First-principles data

* the aqueous cleavage of the Si-N bond of SiF3-NHSiH3 (a cluster model of silicon nitride) by H3PO4, 4 further explicit waters, etchant at 1 mol/L, associative path: r2SCAN-D4/SMD//B3LYP-D4 (remark: this method missed its lab check) free energy of the adduct INT4 relative to the isolated reactants at 25 °C -34.6 kJ mol⁻¹, Gibbs free energy of the fifth transition state (Si–N bond cleavage) relative to the separated reactants at 25 °C 0.8 kJ mol⁻¹, Gibbs free energy of the product complex relative to the separated reactants at 25 °C -49.6 kJ mol⁻¹
* H2PO4⁻-mediated Si–N bond breaking in the Si(NH2)F2-N(SiH3)2 cluster model of silicon nitride in water, plus 3 explicit H2O, etchant conc. 1 M, proceeding associatively: ωB97M-V/C-PCM//B3LYP-D4 (remark: this method missed its lab check) free energy of the adduct INT4 relative to the isolated reactants at 25 °C -43.7 kJ mol⁻¹, relative Gibbs energy of TS5 (H transfer, 25 °C, separated reactants = 0) -15.8 kJ mol⁻¹, relative Gibbs energy of intermediate 5 (adduct, 25 °C, separated reactants = 0) -38.2 kJ mol⁻¹, Gibbs free energy of TS6 (Si-N bond cleavage) relative to the separated reactants at 25 °C -11.9 kJ mol⁻¹, Gibbs free energy of the product complex relative to the separated reactants at 25 °C -54.6 kJ mol⁻¹